First-principles data

Within r2SCAN with spin–orbit coupling, Ag$_{4}$CdGe$_{2}$S$_{7}$ [No. 9] is found to have a valence spin splitting of 4 meV and a conduction spin splitting of 0.00 meV.